First-principles data

crystal & case & theory & remark & result \\
\hline
Si(100)-2×1 slab with one NH2 on every dimer atom on one side of the row and one H on every dimer atom on the other & reaction N-H* + MgCp2 → N-Mg(C5H5)* + CpH (first ligand exchange), 1.18 nm² supercell & transition-state theory on rev-vdW-DF2//r²SCAN+rVV10 & r2SCAN+rVV10 missed its lab check on barriers & log10 of the rate constant of crossing the barrier in s⁻¹ (from the adsorbed state, 100 °C) 4.3; log10 of the rate constant of crossing the barrier in s⁻¹ (from the adsorbed state, 200 °C) 6.2; log10 of the rate constant of crossing the barrier in s⁻¹ (from the adsorbed state, 300 °C) 7.4; log10 of the rate constant of crossing the barrier in s⁻¹ (from the adsorbed state, 400 °C) 8.2 \\
otherwise clean Si0.5Ge0.5(001)-2×1, strained to the lattice of Si (−2.0%) & reaction BH* → B* + H* (decomposition of an adsorbed fragment; the group's H moves to a surface Ge atom that is bonded to its site) bridging neighbouring atoms of two dimers in one row (Si and Si), 2.36 nm² cell & transition-state theory on rev-vdW-DF2//r²SCAN+rVV10 & r2SCAN+rVV10 missed its lab check on barriers; one random arrangement of the alloy; the reference surface relaxed to a lower form; the surface rearranged as it relaxed & log10 of the rate constant of crossing the barrier in s⁻¹ (400 °C) -0.5; log10 of the rate constant of crossing the barrier in s⁻¹ (600 °C) 2.7; log10 of the rate constant of crossing the barrier in s⁻¹ (800 °C) 4.8; log10 of the rate constant of crossing the barrier in s⁻¹ (1000 °C) 6.2 \\
α-cristobalite SiO2(101) with single silanols (one OH per surface Si) at 4.9 per nm² & reaction O-Hf(MeCp)2(OMe)* + H2S → O-Hf(MeCp)2(SH)* + MeOH (co-reactant's ligand exchange; following O-H* + Hf(MeCp)2Me(OMe) → O-Hf(MeCp)2(OMe)* + CH4; the grafted Hf is bonded to one O of the surface), 1.63 nm² surface cell & transition-state theory on rev-vdW-DF2//r²SCAN+rVV10 & r2SCAN+rVV10 missed its lab check on barriers; a higher saddle may lie on the way & log10 of the rate constant of crossing the barrier in s⁻¹ (from the adsorbed state, 300 °C) 3.3; log10 of the rate constant of crossing the barrier in s⁻¹ (from the adsorbed state, 400 °C) 4.6 \\